First-principles data

| Formula | System | Method | Remark | Intensity-weighted average harmonic wavenumber [cm⁻¹] |
|---|---|---|---|---|
| hydroxylated (101) face of α-cristobalite SiO2 with 4.9 OH nm⁻² present as single silanols | band of the bend of CH bonded to two C and Ru (mixed with the Si-O stretch of OH bonded to Ru and Si; the 5th highest in wavenumber of 5 such; 6 modes per cell) at the reacting site after the step O-H* + RuCp2 → O-Ru(C5H5)* + CpH, simulation cell of 1.6 nm² | rev-vdW-DF2 | such values missed their lab check in r2SCAN+rVV10; the product may have lower forms | 815 |